HSE06@PBE predicts that CuAu-ordered AlGaN₂ in No. 115 has a calculated minimum direct energy gap of 4.413 eV.
HSE06@PBE predicts that langasite-type Ba₃Ga₃Si₂NbO₁₄ has a calculated bandgap of 5.6 eV.
GLLB-SC predicts that Ca₃Ga₂N₄ in No. 15 has a me* of 0.28 m0.
DFT-PBE predicts that Fe₃SSe₂ in No. 187 (-1.6% uniaxial strain along [1-100]) has a total magnetic moment per atom of 1.1 μB/atom.